r2SCAN meta-GGA gives Al3Zr [Pm-3m] (remark: not checked against measurements) an energy of formation of a Schottky defect per formula unit in the dilute limit of 2.66 eV, an antisite pair formation energy (non-interacting defects) of 2.70 eV, an Al Frenkel defect formation energy per pair, non-interacting limit of 4.05 eV and a Zr Frenkel defect formation energy per pair, non-interacting limit of 4.14 eV.